Formula  Symmetry  System  Functional  Remark  Result
baddeleyite-type hafnium dioxide  -  substitutional tantalum impurity at the hafnium site, charge -1, spin 1, about C1 symmetry, nucleus: Ta with 7 O at 2.10 to 2.26 Å, part of the defect and with the most spin  HSE06 hybrid DFT  -  spin-up minus spin-down electron count in the atom's Voronoi cell 1.278 electrons; s-projected spin magnetization within the atom's PAW sphere 0.130 electrons; p-orbital spin population in the atom's PAW sphere 0.003 electrons; N_d↑ − N_d↓ in the atom's PAW sphere 1.226 electrons; f-electron spin density integrated over the atomic PAW sphere 0.002 electrons
c-silicon  -  complex formed by silver at a substitutional site and an interstitial hydrogen atom, charge +1, spin 1/2, about C1 symmetry, nucleus: Si with 3 Si at 2.32 to 2.35 Å and 1 Ag at 2.52 Å, with the most spin  PBEsol on HSE06 geometries  -  spin-up minus spin-down electron count in the atom's Voronoi cell 0.214 electrons
4H-silicon carbide  P63mc  complex formed by a substitutional nitrogen impurity at the carbon site and an interstitial fluorine atom, 4H polytype, charge +1, spin 1/2, on the quasi-cubic site of C, about Cs symmetry, nucleus: Si with 1 N at 1.79 Å and 3 C at 1.86 to 1.88 Å, 1.79 Å from the atom with the most spin, mean of 2 alike  DD-PBE0 on HSE06 geometries  this charge is never the stable one  spin-up minus spin-down electron count in the atom's Voronoi cell 0.002 electrons